Simulation summary

r²SCAN gives RhZn2 [#70] a CIE 1976 lightness of 79, a color coordinate a* of 0.00, a colour coordinate b* of 6 and a CIELAB chroma C* of 6.
r²SCAN predicts that NdCuGe2 [Cmcm] has a CIE 1976 lightness of 80, a color coordinate a* of 0.00, a colour coordinate b* of 5 and a CIELAB chroma C* of 5.
r²SCAN gives Au2PdAl [Fmmm] a CIE 1976 lightness of 80, a color coordinate a* of 4, a colour coordinate b* of 4 and a CIELAB chroma C* of 5.
r²SCAN gives Rh5Zn2InB2 [P4/mbm] a CIE 1976 lightness of 75, a color coordinate a* of -1, a colour coordinate b* of 1 and a CIELAB chroma C* of 1.